Computed values

r2SCAN gives orthorhombic Hg$_{2}$PdK$_{3}$ in Pnma, no. 62 a magnetization M of 0.00 μB/atom.